[r2SCAN+rVV10] (0001) Pb₂Sc₅Zr₂N₆ surface (P6₃/mmc): work function = 4.69 eV
[DFT (r2SCAN)] Gd₄Pt₂N (Fd-3m): volume = 21.1 Å³ per atom
[DFT (r2SCAN)] Ta₆SnC₅ (P-3m1): mean surface energy of the equilibrium shape = 1.57 J/m², flatness of the equilibrium shape = 1.59, elongation of the equilibrium shape = 1, sphericity of the equilibrium shape = 0.84, formation energy of a 5 nm particle = -0.415 eV per atom
[DFT (r2SCAN)] Mg₈Ga₁₁Sn₈As₂₇ (I-4): volume = 25.6 Å³ per atom
[r2SCAN+U] Mn₄V₂O₉ (P-3c1): density = 4.83 g/cm³
[r2SCAN+rVV10] In₂SbSe₂ (P-3m1): shear modulus = 15 GPa, Young's modulus = 37 GPa
[DFT (r2SCAN)] CaMnGeO4 (Pnma): density = 4.21 g/cm³, energy above competing phases = 56 meV/atom, cohesive energy = 5.26 eV/atom
[hybrid DFT (HSE06)] Sc₁₇SnSe₁₈S₁₈ (P-1): calculated band gap = 0.70 eV
[r2SCAN+rVV10] V₂Mo₂O₁₁ (P1): energy of formation = -2.26 eV per atom
[DFT (r2SCAN)] Mn8Sn5 (Pnma): volume = 18.4 Å³ per atom
[DFT (r2SCAN)] MgAl4GeN6 (P21): net moment = 0.00 μB per atom
[DFT (r2SCAN)] K₂BaHfW₂O₉ (P3m1): net moment = 0.00 μB per atom
[HSEsol] Lu15AgBi16O48 (P1): calculated band gap with spin-orbit coupling = 2.09 eV, density = 9.47 g/cm³, energy above competing phases = 60 meV/atom
[HSE06 (on a learned potential's structures, which DFT didn't relax again where its forces were small, with any size correction from that potential's own relaxations, and in HSE06's lattice)] YHf3N5 (Cmcm), ion: Cu, by: interstitial, directions: 1: migration barrier for interstitial Cu along the easiest path, by HSE06 = 3.98 eV
[HSE06 with spin-orbit coupling where it matters, at 300 K] PbI₂ (Fd-3m), carriers: holes: density-of-states mass of the holes in HSE06 = 10.82 mₑ
[r2SCAN+rVV10] Zr2O2SeS (P4mm): shear modulus = 88 GPa, Young's modulus = 226 GPa
[DFT (r2SCAN)] Mn₂Ni₃Ga (P6₃/mmc): bulk modulus = 151 GPa
[r2SCAN+U] orthorhombic CrVO₄ (Cmcm): largest atomic moment = 2.38 μB, magnetisation = 0.00 T, lead of parallel spins over the best other order = -8 meV per magnetic atom [expt.: ordered moment 2.1 μB (CrVO4 type, for Cr, neutron diffraction)]
[r2SCAN+rVV10] NaInTe₂ (I-42d): density = 4.39 g/cm³, energy above competing phases = 23 meV/atom, cohesive energy = 2.90 eV/atom
[DFT (r2SCAN)] Y₆Nb₃C₈ (P-31m): largest atomic moment = 0.03 μB, magnetisation = 0.04 T, size of the spin polarisation at Fermi level = 16 %
[DFT (r2SCAN)] (110) Sr₃Mg₃Sb₄ surface (I-43d): ionization potential = 3.15 eV
[RPBE] (0001) Sc₂Ru₃Si surface (P6₃/mmc): adsorption energy of whole N2 in RPBE = -0.56 eV
[DFT (r2SCAN)] (230) Zn₃MoN₄ surface (Pmn2₁): surface energy = 1.06 J/m²
[r2SCAN+rVV10] Ni₇PdGa₁₆S₃₂ (C2/m) (remark: the magnetic order is undecided): net moment = 0.07 μB per atom